Simulation summary

Calculations on NbSi$_2$ in P6$_2$22 (C40 crystal, shear plane (0001), shear direction [$\bar{1}$2$\bar{1}$0], cell otherwise free to relax) with r2SCAN yield a bond length d of the most stretched Si–Si pair at a shear strain of 0% of 2.557 angstrom, a bond length d of the most stretched Si–Si pair at a shear strain of 1.4% of 2.568 angstrom, a bond length d of the most stretched Si–Si pair at a shear strain of 3.5% of 2.584 angstrom, a bond length d of the most stretched Si–Si pair at a shear strain of 7% of 2.616 angstrom, a bond length d of the most stretched Si–Si pair at a shear strain of 10.5% of 2.655 angstrom and a bond length d of the most stretched Si–Si pair at a shear strain of 14% of 2.703 angstrom.